Relaxed structures from a DFT study of the ligand transfer F* + Zn(CH3)2 → CH3* + ZnF(CH3), which hands CH3 to a top La atom (originally bonded to 9 F) on LaF3(0001)

They can include metastable forms and reference structures, such as a clean host or a free molecule. Learned potentials proposed many of the starting structures, and made any amorphous part.

A slab (C2F81H6La27Zn), relaxed in r2SCAN+rVV10 with the first 24 atoms held:
117
Lattice="12.3864 0 0 6.1932 10.727 0 0 0 27.5" pbc="T T F"
F 9.851 0.834 6.003
F 6.738 0.966 6.004
F 1.99 1.778 6.003
F 3.66 4.408 6.004
F 12.938 4.535 6
F 8.18 5.353 6.004
F 9.845 7.982 6
F 6.738 8.114 6.003
F 14.376 8.937 6
F 10.323 3.577 6.57
F 16.513 7.152 6.57
F 10.322 10.725 6.57
F 0 0 7.025
F 6.193 3.575 7.03
F 12.386 7.151 7.018
La 8.314 2.275 7.205
La 4.007 2.389 7.205
La 12.455 2.486 7.204
La 14.505 5.848 7.205
La 10.198 5.968 7.205
La 6.259 6.062 7.205
La 8.312 9.424 7.204
La 16.392 9.543 7.204
La 12.455 9.638 7.205
F 8.259 0.001 8.016
F 2.065 3.575 8.013
F 8.257 7.152 8.011
F 2.279 0.9 8.416
F 5.832 1.152 8.413
F 10.467 1.521 8.408
F 8.472 4.479 8.408
F 12.03 4.731 8.414
F 4.273 5.096 8.425
F 14.662 8.054 8.407
F 5.836 8.304 8.408
F 10.465 8.671 8.409
F 8.105 2.148 9.602
F 12.67 2.368 9.605
F 3.991 2.633 9.616
F 14.293 5.723 9.61
F 6.484 5.958 9.606
F 10.187 6.212 9.606
F 8.104 9.295 9.608
F 12.666 9.518 9.604
F 16.394 9.783 9.605
F 4.126 0.005 10.375
F 10.323 3.577 10.362
F 4.125 7.141 10.369
La 2.109 1.215 10.848
La 6.183 1.152 10.842
La 10.284 1.222 10.828
La 12.379 4.725 10.843
La 8.302 4.786 10.828
La 6.181 8.296 10.827
La 10.281 8.375 10.837
La 14.49 8.353 10.833
F -0.001 0 10.922
F 6.192 3.584 10.896
La 4.083 4.787 10.863
F 12.38 7.151 10.912
F 14.443 3.577 11.29
F 8.253 7.154 11.284
F 14.452 10.723 11.273
F 4.234 2.132 12.084
F 12.102 2.444 12.056
F 8.436 2.607 12.055
F 10.422 5.682 12.059
F 5.892 6.009 12.065
F 14.628 6.174 12.071
F 16.608 9.243 12.058
F 12.091 9.586 12.059
F 8.449 9.765 12.068
F 10.195 0.897 13.242
F 6.535 1.201 13.244
F 8.077 5.067 13.247
F 14.253 8.586 13.248
F 1.887 1.489 13.276
F 3.961 4.481 13.315
F 12.706 4.789 13.29
F 10.17 8.046 13.263
F 6.521 8.354 13.259
F 10.299 3.561 13.65
F 4.132 0.01 13.685
F 16.508 7.146 13.693
La 4.092 2.263 14.526
La 8.364 2.387 14.462
La 12.29 2.466 14.457
La 10.26 5.828 14.46
La 14.54 6.02 14.495
La 6.129 6.062 14.455
La 16.491 9.43 14.456
La 8.385 9.55 14.468
La 12.314 9.615 14.462
F 6.191 3.583 14.694
F 12.364 7.137 14.738
F 6.201 10.724 14.713
F 14.466 10.722 15.008
F 14.442 3.588 15.095
F 8.257 7.149 15.057
F 5.726 0.912 15.645
F 2.531 0.821 15.685
F 10.365 1.754 15.66
F 8.707 4.416 15.659
F 11.747 4.454 15.68
F 4.202 5.407 15.733
F 5.661 8.092 15.675
F 14.933 8.075 15.653
F 10.377 8.948 15.678
H 13.18 5.551 17.035
H 5.253 3.016 17.121
H 3.911 1.889 17.437
Zn 3.06 4.349 17.437
H 14.45 6.719 17.504
C 14.076 5.702 17.647
C 4.306 2.885 17.656
H 4.581 2.855 18.715
H 13.715 5.645 18.678

A slab (C2F81H6La27Zn), relaxed in r2SCAN+rVV10 with the first 24 atoms held:
117
Lattice="12.3864 0 0 6.1932 10.727 0 0 0 27.5" pbc="T T F"
F 9.851 0.834 6.003
F 6.738 0.966 6.004
F 1.99 1.778 6.003
F 3.66 4.408 6.004
F 12.938 4.535 6
F 8.18 5.353 6.004
F 9.845 7.982 6
F 6.738 8.114 6.003
F 14.376 8.937 6
F 10.323 3.577 6.57
F 16.513 7.152 6.57
F 10.322 10.725 6.57
F 0 0 7.025
F 6.193 3.575 7.03
F 12.386 7.151 7.018
La 8.314 2.275 7.205
La 4.007 2.389 7.205
La 12.455 2.486 7.204
La 14.505 5.848 7.205
La 10.198 5.968 7.205
La 6.259 6.062 7.205
La 8.312 9.424 7.204
La 16.392 9.543 7.204
La 12.455 9.638 7.205
F 8.256 0 8.021
F 2.065 3.577 8.02
F 8.258 7.151 8.021
F 2.281 0.906 8.408
F 5.835 1.142 8.424
F 10.46 1.523 8.411
F 8.482 4.481 8.416
F 12.029 4.719 8.406
F 4.263 5.101 8.418
F 14.67 8.059 8.401
F 5.84 8.3 8.405
F 10.457 8.675 8.404
F 8.091 2.156 9.611
F 12.665 2.357 9.605
F 4.007 2.641 9.609
F 14.266 5.753 9.606
F 6.476 5.931 9.601
F 10.232 6.219 9.608
F 8.096 9.312 9.607
F 12.656 9.476 9.607
F 16.402 9.786 9.603
F 4.132 7.145 10.348
F 4.132 0.009 10.357
F 10.313 3.57 10.358
La 2.11 1.211 10.835
La 10.279 1.219 10.842
La 12.362 4.724 10.835
La 4.095 4.792 10.846
La 8.295 4.771 10.848
La 6.183 8.298 10.827
La 14.497 8.342 10.824
La 10.292 8.382 10.828
La 6.184 1.158 10.864
F 6.189 3.578 10.949
F 0.001 0.001 10.961
F 12.383 7.151 11.014
F 14.443 3.584 11.277
F 8.264 7.152 11.273
F 14.441 10.712 11.276
F 5.912 6.032 12.049
F 4.204 2.114 12.072
F 12.094 2.471 12.06
F 8.446 2.576 12.075
F 10.37 5.651 12.062
F 14.685 6.146 12.054
F 16.583 9.25 12.052
F 12.088 9.644 12.059
F 8.482 9.749 12.064
F 10.203 0.89 13.246
F 1.876 1.471 13.248
F 6.515 8.378 13.237
F 14.213 8.521 13.246
F 6.473 1.276 13.313
F 4.072 4.477 13.298
F 12.667 4.861 13.262
F 8.022 4.968 13.273
F 10.261 8.049 13.258
F 16.522 7.177 13.647
F 4.116 0.009 13.704
F 10.314 3.555 13.688
La 12.285 9.58 14.446
La 4.061 2.272 14.504
La 8.381 2.408 14.524
La 12.315 2.464 14.461
La 10.308 5.829 14.463
La 6.102 6.05 14.454
La 14.565 6.033 14.454
La 16.494 9.436 14.456
La 8.363 9.541 14.46
F 6.2 10.718 14.703
F 12.385 7.145 14.834
F 6.18 3.559 14.897
F 14.449 3.614 14.984
F 8.266 7.138 14.982
F 14.435 10.7 14.953
F 2.476 0.843 15.655
F 5.634 0.845 15.733
F 10.41 1.72 15.653
F 8.788 4.47 15.681
F 11.839 4.476 15.685
F 4.154 5.501 15.684
F 14.953 8.046 15.669
F 5.695 8.107 15.652
F 10.348 8.929 15.681
H 3.882 3.756 17.031
H 8.28 1.096 17.176
H 3.465 2.059 17.418
Zn 6.025 2.34 17.413
H 8.579 2.835 17.432
C 4.172 2.872 17.607
C 7.912 2.001 17.668
H 8.05 1.824 18.74
H 4.027 3.161 18.652

A slab (C2F81H6La27Zn), relaxed in r2SCAN+rVV10 with the first 24 atoms held:
117
Lattice="12.3864 0 0 6.1932 10.727 0 0 0 27.5" pbc="T T F"
F 9.851 0.834 6.003
F 6.738 0.966 6.004
F 1.99 1.778 6.003
F 3.66 4.408 6.004
F 12.938 4.535 6
F 8.18 5.353 6.004
F 9.845 7.982 6
F 6.738 8.114 6.003
F 14.376 8.937 6
F 10.323 3.577 6.57
F 16.513 7.152 6.57
F 10.322 10.725 6.57
F 0 0 7.025
F 6.193 3.575 7.03
F 12.386 7.151 7.018
La 8.314 2.275 7.205
La 4.007 2.389 7.205
La 12.455 2.486 7.204
La 14.505 5.848 7.205
La 10.198 5.968 7.205
La 6.259 6.062 7.205
La 8.312 9.424 7.204
La 16.392 9.543 7.204
La 12.455 9.638 7.205
F 8.258 0 8.017
F 2.066 3.575 8.015
F 8.257 7.151 8.015
F 2.279 0.903 8.415
F 5.83 1.149 8.415
F 10.466 1.52 8.412
F 8.475 4.48 8.411
F 12.029 4.728 8.407
F 4.271 5.097 8.42
F 14.663 8.056 8.407
F 5.836 8.303 8.409
F 10.464 8.672 8.41
F 8.099 2.15 9.605
F 12.67 2.373 9.608
F 3.997 2.636 9.615
F 14.288 5.727 9.604
F 6.478 5.948 9.604
F 10.201 6.213 9.607
F 8.103 9.298 9.607
F 12.663 9.511 9.606
F 16.393 9.783 9.607
F 4.125 0.007 10.375
F 10.32 3.574 10.36
F 4.127 7.146 10.368
La 2.109 1.217 10.848
La 6.18 1.154 10.847
La 10.283 1.221 10.839
La 12.371 4.724 10.833
La 4.091 4.789 10.849
La 8.302 4.786 10.834
La 6.182 8.301 10.831
La 10.283 8.376 10.837
La 14.493 8.36 10.83
F 12.387 0.004 10.92
F 6.194 3.582 10.91
F 12.384 7.153 10.933
F 14.445 3.583 11.287
F 8.255 7.155 11.276
F 14.447 10.725 11.271
F 4.232 2.13 12.087
F 12.093 2.442 12.065
F 8.444 2.611 12.062
F 10.409 5.678 12.06
F 5.902 6.011 12.057
F 14.641 6.176 12.054
F 16.609 9.257 12.065
F 12.085 9.596 12.063
F 8.448 9.763 12.068
F 10.165 0.893 13.259
F 6.541 1.201 13.256
F 1.88 1.484 13.268
F 3.982 4.49 13.301
F 12.697 4.803 13.262
F 8.074 5.054 13.258
F 10.172 8.047 13.264
F 6.527 8.349 13.257
F 14.255 8.596 13.252
F 4.121 0.016 13.693
F 10.315 3.568 13.672
F 16.513 7.153 13.67
La 14.545 6.002 14.443
La 6.123 6.061 14.447
La 4.078 2.273 14.53
La 8.371 2.393 14.471
La 12.304 2.473 14.472
La 10.275 5.835 14.467
La 16.47 9.421 14.472
La 8.373 9.553 14.469
La 12.303 9.623 14.467
F 6.19 3.586 14.719
F 12.373 7.146 14.735
F 18.569 10.72 14.707
F 14.457 10.714 15.04
F 14.434 3.605 15.051
F 8.256 7.146 15.051
F 2.499 0.843 15.676
F 5.697 0.922 15.659
F 10.372 1.774 15.674
F 8.737 4.417 15.672
F 11.829 4.506 15.68
F 4.172 5.421 15.722
F 14.918 8.005 15.66
F 5.657 8.089 15.671
F 10.368 8.945 15.678
H 5.084 2.919 17.096
H 3.303 2.681 17.209
C 4.191 3.086 17.71
Zn 3.962 4.972 18.053
H 4.487 7.421 18.141
H 15.138 7.18 18.26
H 4.328 2.473 18.602
C 16.103 6.795 18.6
H 16.153 6.921 19.683

A slab (CF80H3La27), relaxed in r2SCAN+rVV10 with the first 24 atoms held:
111
Lattice="12.3864 0 0 6.1932 10.727 0 0 0 27.5" pbc="T T F"
F 9.851 0.834 6.003
F 6.738 0.966 6.004
F 1.99 1.778 6.003
F 3.66 4.408 6.004
F 12.938 4.535 6
F 8.18 5.353 6.004
F 9.845 7.982 6
F 6.738 8.114 6.003
F 14.376 8.937 6
F 10.323 3.577 6.57
F 16.513 7.152 6.57
F 10.322 10.725 6.57
F 0 0 7.025
F 6.193 3.575 7.03
F 12.386 7.151 7.018
La 8.314 2.275 7.205
La 4.007 2.389 7.205
La 12.455 2.486 7.204
La 14.505 5.848 7.205
La 10.198 5.968 7.205
La 6.259 6.062 7.205
La 8.312 9.424 7.204
La 16.392 9.543 7.204
La 12.455 9.638 7.205
F 8.257 0 8.009
F 2.065 3.576 8.008
F 8.258 7.15 8.009
F 2.271 0.898 8.412
F 5.831 1.155 8.418
F 10.474 1.517 8.411
F 8.471 4.473 8.415
F 12.029 4.734 8.409
F 4.277 5.095 8.422
F 14.655 8.05 8.41
F 5.836 8.313 8.408
F 10.472 8.671 8.412
F 8.118 2.127 9.603
F 12.674 2.393 9.607
F 3.973 2.63 9.608
F 14.301 5.714 9.609
F 6.485 5.968 9.603
F 10.189 6.21 9.608
F 8.121 9.287 9.606
F 12.668 9.529 9.61
F 16.366 9.778 9.609
F 4.128 0.008 10.394
F 10.318 3.574 10.379
F 4.132 7.147 10.372
La 6.193 1.148 10.843
La 2.101 1.216 10.837
La 10.278 1.216 10.833
F 6.194 3.578 10.845
La 12.377 4.721 10.837
La 4.089 4.79 10.848
La 8.298 4.792 10.84
La 6.192 8.296 10.833
La 10.285 8.373 10.84
La 14.496 8.359 10.838
F 12.382 0.001 10.857
F 12.389 7.149 10.9
F 14.449 3.583 11.298
F 8.262 7.152 11.28
F 14.448 10.721 11.285
F 4.256 2.159 12.068
F 12.095 2.409 12.064
F 8.409 2.617 12.059
F 10.43 5.688 12.066
F 5.901 5.982 12.058
F 14.654 6.191 12.065
F 16.634 9.256 12.074
F 12.094 9.569 12.071
F 8.417 9.774 12.067
F 10.107 0.89 13.244
F 1.91 1.526 13.247
F 6.557 8.302 13.24
F 6.525 1.18 13.269
F 3.99 4.519 13.332
F 12.724 4.772 13.259
F 8.088 5.059 13.267
F 10.14 8.044 13.265
F 14.277 8.63 13.268
F 10.325 3.565 13.665
F 4.135 7.159 13.711
F 10.305 10.722 13.666
La 4.072 2.261 14.468
La 8.381 2.396 14.463
La 12.326 2.488 14.466
La 10.271 5.837 14.471
La 14.57 5.997 14.474
La 6.104 6.054 14.466
La 16.457 9.446 14.478
La 8.36 9.527 14.473
La 12.298 9.631 14.474
F 12.385 0.011 14.61
F 6.201 3.566 14.672
F 12.374 7.156 14.713
F 8.238 0.006 15.084
F 2.07 3.587 15.069
F 8.256 7.129 15.085
F 5.707 8.179 15.648
F 2.503 0.84 15.658
F 5.618 0.943 15.685
F 10.401 1.743 15.654
F 8.757 4.393 15.681
F 11.839 4.519 15.677
F 14.932 8.02 15.69
F 10.369 8.94 15.679
C 4.199 5.377 16.305
H 4.692 4.425 16.571
H 3.261 5.334 16.884
H 4.763 6.151 16.854

A slab (C2F81H6La27Zn), relaxed in r2SCAN+rVV10 with the first 24 atoms held:
117
Lattice="12.3864 0 0 6.1932 10.727 0 0 0 27.5" pbc="T T F"
F 9.851 0.834 6.003
F 6.738 0.966 6.004
F 1.99 1.778 6.003
F 3.66 4.408 6.004
F 12.938 4.535 6
F 8.18 5.353 6.004
F 9.845 7.982 6
F 6.738 8.114 6.003
F 14.376 8.937 6
F 10.323 3.577 6.57
F 16.513 7.152 6.57
F 10.322 10.725 6.57
F 0 0 7.025
F 6.193 3.575 7.03
F 12.386 7.151 7.018
La 8.314 2.275 7.205
La 4.007 2.389 7.205
La 12.455 2.486 7.204
La 14.505 5.848 7.205
La 10.198 5.968 7.205
La 6.259 6.062 7.205
La 8.312 9.424 7.204
La 16.392 9.543 7.204
La 12.455 9.638 7.205
F 8.257 0.002 8.01
F 2.068 3.575 8.008
F 8.256 7.149 8.01
F 2.274 0.899 8.424
F 5.83 1.155 8.422
F 10.473 1.519 8.415
F 8.473 4.473 8.415
F 12.03 4.735 8.408
F 4.275 5.098 8.418
F 14.654 8.052 8.405
F 5.835 8.309 8.412
F 10.473 8.665 8.403
F 8.108 2.137 9.609
F 12.68 2.397 9.606
F 3.986 2.636 9.618
F 14.303 5.715 9.606
F 6.48 5.953 9.605
F 10.186 6.204 9.606
F 8.122 9.275 9.604
F 12.666 9.53 9.608
F 16.363 9.781 9.602
F 4.124 0.008 10.38
F 10.323 3.567 10.385
F 4.13 7.154 10.374
F 0.005 0.001 10.848
La 10.282 1.21 10.838
La 12.38 4.723 10.835
La 4.091 4.796 10.845
La 8.301 4.784 10.84
La 6.192 8.298 10.833
La 10.281 8.373 10.824
La 14.493 8.364 10.827
La 2.107 1.224 10.857
La 6.18 1.153 10.857
F 6.191 3.578 10.897
F 12.386 7.154 10.888
F 8.25 0.001 11.291
F 14.452 3.582 11.303
F 8.255 7.149 11.28
F 4.232 2.116 12.089
F 12.122 2.399 12.059
F 8.422 2.602 12.065
F 10.428 5.685 12.063
F 5.904 6.003 12.06
F 14.631 6.187 12.057
F 16.635 9.296 12.055
F 12.089 9.583 12.065
F 8.429 9.776 12.061
F 12.727 4.758 13.249
F 10.127 8.039 13.224
F 14.282 8.643 13.236
F 10.174 0.913 13.267
F 6.511 1.206 13.303
F 1.905 1.454 13.325
F 3.982 4.476 13.285
F 8.074 5.047 13.265
F 6.527 8.353 13.256
F 16.507 7.173 13.642
F 4.142 0 13.705
F 10.317 3.585 13.653
La 4.089 2.277 14.53
La 8.383 2.413 14.469
La 12.293 2.487 14.46
La 10.263 5.86 14.471
La 14.568 5.982 14.455
La 6.1 6.065 14.46
La 16.471 9.432 14.465
La 8.383 9.539 14.458
La 12.329 9.597 14.459
F 12.388 7.136 14.649
F 0.008 0.007 14.72
F 6.191 3.572 14.731
F 14.435 3.569 15.044
F 8.263 0.009 15.051
F 8.235 7.146 15.059
F 14.89 8.022 15.644
F 10.388 8.833 15.614
F 5.653 0.847 15.746
F 10.376 1.799 15.678
F 8.751 4.42 15.678
F 11.837 4.536 15.661
F 4.169 5.455 15.667
F 5.637 8.108 15.666
F 2.63 0.75 15.768
H 5.017 3.381 17.019
H 3.249 3.264 17.13
C 4.19 2.897 17.551
Zn 4.344 0.968 17.772
H 11.597 9.421 18.141
H 9.847 9.297 18.231
C 10.697 9.925 18.506
H 4.228 3.329 18.557
H 10.756 9.951 19.597
